Computed values

Task: estimate the r²SCAN result for a (101)-oriented La5 Tl3 surface in I4/mcm (top layer La, then Tl).
Answer: γ$_{surf}$ 0.8 J m⁻²

Q: What does PBE0 give for the phosphorus–nitrogen complex (P$_\text{Si}$–N$_\text{O}$) in hafnon (HfSiO$_4$)?
A: The complex binding energy for N$_\text{O}$[1+] + P$_\text{Si}$[1+] -> (N$_\text{O}$–P$_\text{Si}$)[2+] (> 0 is attractive) is -0.19 eV, the complex binding energy for N$_\text{O}$[0] + P$_\text{Si}$[1+] -> (N$_\text{O}$–P$_\text{Si}$)[1+] (> 0 is attractive) is 0.23 eV, the complex binding energy for N$_\text{O}$[1-] + P$_\text{Si}$[1+] -> (N$_\text{O}$–P$_\text{Si}$)[0] (> 0 is attractive) is 1.15 eV and the complex binding energy for N$_\text{O}$[1-] + P$_\text{Si}$[1-] -> (N$_\text{O}$–P$_\text{Si}$)[2-] (> 0 is attractive) is 0.22 eV.

Task: estimate the r2SCAN with HSE06 band edges result for a native titanium interstitial (Ti$_\text{i}$) in TiO$_2$(B) in C2/m (remark: further charges may be stable).
Answer: (3+/4+) defect level above the top of the valence band 2.93 eV, (3+/4+) defect level below the bottom of the conduction band 1.44 eV, (2+/3+) defect level above the top of the valence band 3.46 eV and (2+/3+) defect level below the bottom of the conduction band 0.92 eV

Task: estimate the r2SCAN with HSE06 band edges result for an oxygen-for-fluorine substitution (O$_\text{F}$) in beta-BaZrF$_6$ (Wyckoff position 8m (0, 0.07, 0.16)) (remark: further charges may be stable).
Answer: (1+/3+) defect level above the top of the valence band 1.33 eV, (1+/3+) defect level below the bottom of the conduction band 7.38 eV, (0/1+) defect level above the top of the valence band 2.36 eV, (0/1+) defect level below the bottom of the conduction band 6.35 eV, (1-/0) defect level above the top of the valence band 3.56 eV and (1-/0) defect level below the bottom of the conduction band 5.15 eV